{"formula": "(110)-oriented Pd₃Sc₂Y surface", "sg": "P4/mmm", "case": "4.7 Å film", "xc": "PET-OMAD-S (machine-learned potential)", "surface energy [J/m2]": 1.05}
{"formula": "Sr2IrAuIn4", "sg": "Amm2", "case": "(010) surface, 11.2 Å film", "xc": "r²SCAN", "surface energy [J/m2]": 0.96}
{"formula": "(010)-oriented Zn₂Pb₃S₂Te₃ surface", "sg": "Cm", "case": "6.1 Å film", "xc": "r²SCAN+rVV10", "remark": "doubtful: it includes the strain energy of another functional's geometry", "surface energy [J/m2]": 0.49}
{"formula": "In3NSb2", "sg": "I-4m2", "case": "(100) surface, 8.4 Å film", "xc": "r²SCAN", "surface energy [J/m2]": 0.29}
{"formula": "Zr2Ni7", "sg": "C2/m", "case": "(001) surface, 6.0 Å film", "xc": "r²SCAN", "surface energy [J/m2]": 2.38}
{"formula": "(110)-oriented Zn₂HfSc surface", "sg": "P4/mmm", "case": "9.2 Å film", "xc": "r²SCAN", "surface energy [J/m2]": 1.61}
{"formula": "(100)-oriented Ga₄Sc₂La surface", "sg": "Immm", "case": "6.1 Å film", "xc": "HSE", "remark": "doubtful: it includes the strain energy of another functional's geometry", "surface energy [J/m2]": 1.35}
{"formula": "(101)-oriented MgCa₄ surface", "sg": "I4/m", "case": "11.1 Å film", "xc": "r²SCAN+rVV10", "surface energy [J/m2]": 0.71}
{"formula": "(101)-oriented Ir₂BaB₂ surface", "sg": "I4/mmm", "case": "11.1 Å film", "xc": "r²SCAN", "surface energy [J/m2]": 1.50}
{"formula": "Cr3Pd7", "sg": "C2/m", "case": "(110) surface, 14.9 Å film", "xc": "vdW-DF2", "remark": "not the ground state; doubtful: it includes the strain energy of another functional's geometry", "surface energy [J/m2]": 1.24}
{"formula": "(112̄0)-oriented GaAuS₂ surface", "sg": "R3̄m", "case": "5.4 Å film", "xc": "r²SCAN+D3(BJ)", "remark": "doubtful: the cell's symmetry or starting geometry may have kept it from a lower structure", "surface energy [J/m2]": 0.62}
{"formula": "(001)-oriented CoTiP surface", "sg": "Pnma", "case": "6.8 Å film", "xc": "r²SCAN", "surface energy [J/m2]": 2.79}
{"formula": "URuB4", "sg": "Cmmm", "case": "(010) surface, 14.0 Å film", "xc": "HSE", "remark": "doubtful: it includes the strain energy of another functional's geometry", "surface energy [J/m2]": 3.05}
{"formula": "(010)-oriented InMgBr₃ surface", "sg": "Pnma", "case": "7.8 Å film", "xc": "AM05", "remark": "doubtful: it includes the strain energy of another functional's geometry", "surface energy [J/m2]": 0.18}
{"formula": "(100)-oriented trilead tetraoxide surface", "sg": "Pbam", "case": "6.8 Å film", "xc": "DFT-LDA", "remark": "doubtful: it includes the strain energy of another functional's geometry", "surface energy [J/m2]": 0.37}
{"formula": "LaRhNiSnSb", "sg": "P4/nmm", "case": "(100) surface, 4.4 Å film", "xc": "HSE12s+SOC", "remark": "doubtful: it includes the strain energy of another functional's geometry", "surface energy [J/m2]": 1.03}
{"formula": "(110)-oriented Bi₂SeO₆ surface", "sg": "Ccce", "case": "8.0 Å film", "xc": "r²SCAN", "surface energy [J/m2]": 0.28}
{"formula": "(010)-oriented SnHgAg₂S₃Te surface", "sg": "Cm", "case": "4.1 Å film", "xc": "r²SCAN+D3(BJ)-ATM+SOC", "remark": "doubtful: it includes the strain energy of another functional's geometry", "surface energy [J/m2]": 0.47}
{"formula": "CdHg2Zn2Se5", "sg": "Imm2", "case": "(010) surface, 8.3 Å film", "xc": "r²SCAN", "surface energy [J/m2]": 0.28}
{"formula": "(001)-oriented PtLaGe₂ surface", "sg": "Cmcm", "case": "4.4 Å film", "xc": "r²SCAN+SOC", "remark": "doubtful: it includes the strain energy of another functional's geometry", "surface energy [J/m2]": 1.10}
{"formula": "(100)-oriented Ni₂Pt surface", "sg": "C2/m", "case": "15.4 Å film", "xc": "HSE", "remark": "doubtful: it includes the strain energy of another functional's geometry", "surface energy [J/m2]": 1.58}
{"formula": "(100)-oriented AuZr₈ surface", "sg": "I4/mmm", "case": "9.5 Å film", "xc": "HSE", "remark": "doubtful: it includes the strain energy of another functional's geometry", "surface energy [J/m2]": 1.82}
{"formula": "(110)-oriented GaIr₂W surface", "sg": "P4/mmm", "case": "8.0 Å film", "xc": "HSEsol+SOC", "remark": "doubtful: it includes the strain energy of another functional's geometry", "surface energy [J/m2]": 3.06}
{"formula": "Ni8Cu3", "sg": "C2/m", "case": "(100) surface, 3.8 Å film", "xc": "HSE", "remark": "doubtful: it includes the strain energy of another functional's geometry", "surface energy [J/m2]": 1.68}